Calculated properties

Compound & Symmetry & Theory & E$_{f}$ [eV atom⁻¹] \\
\hline
cubic W$_{15}$Tc & Pm$\bar{3}$m, No. 221 & DFT-r2SCAN & 0.0 \\
orthorhombic ScFeP & Pnma, No. 62 & DFT-r2SCAN & -1.1 \\
triclinic TcSi$_{23}$O$_{47}$F & P1, No. 1 & DFT-r2SCAN & -2.9 \\
tetragonal TaNi$_{12}$CuZn$_{2}$ & I4/mmm, No. 139 & DFT-r2SCAN & -0.1 \\